With r²SCAN, we obtain for Sc3ZnGa2 [#164] a V/N of 19 A^3/atom.